* clean NiAl(110), surface Al atom (bonded to 6 Ni and 3 Al, and to F of the adsorbate; 0.2 Å above the adsorbate-free surface's top heavy atom) beside reacted ClF3 (split into Cl (on Al and Ni) and 3 × F (on Al)), coverage 1.08 per nm²: r2SCAN+rVV10 (remark: other products may be lower) shortest bond length Al-Ni 2.46 Å, longest bond length Al-Ni 2.64 Å, shortest bond length Al-Al 2.92 Å, longest bond length Al-Al 2.96 Å, bond length Al-F (to the adsorbate) 1.68 Å
* an O vacancy in a stack of amorphous Al2O3 between Mo(110) electrodes with 6.2 more O per nm², 1.2 Å from the electrode's outer plane at interface 1, at a site bonded to 1 Al + 3 Mo, 8.9×10¹³ per cm²: PBEsol (remark: one site in one model; only its sign was checked against measurements) shift of the electron barrier (positive if the effective work function rises) -0.01 eV
* initially bare monoclinic ZrO2(-111), after adsorbing 10.5 HF per nm², 1.33 nm² cell: r2SCAN+rVV10 (remark: a rebuilt layer, which a real surface needn't reach; from a provisional projection) mean ICOHP of the intact back bonds to O before the modification (surface Zr bonded to 1 F of the added atoms) -3.84 eV, mean ICOHP of the intact back bonds to O after the modification (surface Zr bonded to 1 F of the added atoms) -3.91 eV
* amorphous indium gallium zinc oxide with an atomic ratio of In:Ga:Zn = 1:3:2, O atom (bonded to 2 Ga and 2 Zn at 1.89 to 2.12 Å), defect-free, quenched sample 3: HSE06 on r2SCAN geometries (remark: such values missed their lab check; a learned potential made the glass) quadrupole coupling C_Q of ¹⁷O -3.83 MHz